Simulation summary

formula; case; functional; remark; electron collisional ionisation rate coefficient in a Maxwellian plasma with kT_e = 2 eV [m³/s]; electron collisional ionisation rate coefficient in a Maxwellian plasma with kT_e = 3 eV [m³/s]; electron collisional ionisation rate coefficient in a Maxwellian plasma with kT_e = 5 eV [m³/s]; electron collisional ionisation rate coefficient in a Maxwellian plasma with kT_e = 10 eV [m³/s]
gaseous GeH2F2; name: difluorogermane; binary-encounter-Bethe (BEB) theory on Hartree-Fock orbitals with an ωB97M-V threshold; not checked against measurements; 2.5e-17; 3.4e-16; 3.4e-15; 2.5e-14